Task: estimate the PBEsol result for SrLi2Na2P2 (11-20) [R-3m, #166] (t_film = 8.8 Å).
Answer: calculated lowest direct bandgap 0.873 eV

Q: What does PBEsol+DMFT give for a (0001) surface slab of Au4Nb (slab thickness ca. 12 Å, Miller indices {111} referred to the underlying cubic lattice)?
A: The calculated bandgap energy is 0.00 eV.